* ML NbOBr₂ (structure type: NbOI₂), structure relaxed starting from a polar configuration: r²SCAN+rVV10 lattice constant along the metal-oxygen chain axis 3.869 Å, lattice constant along the halogen-bridged axis 6.999 Å, metal dimerization (long minus short metal-metal distance across the halogen bridges) 0.998 Å